Simulation summary

Cr₂Nb₂CN (P4mm), biaxial ε_∥ = -2.25%, (001) plane by PET-OMAD-S (machine-learned potential) → strain energy 22.57 meV per atom, ⟨σ_∥⟩ (tension positive) -15.44 GPa
ordered Si₀.₅Ge₀.₅ (Imm2), under uniaxial strain of +1.6% in the [100] direction by GFN1-xTB (tight binding) → strain energy 1.897 meV per atom, stress along the uniaxial loading direction (positive for tension) 1.614 GPa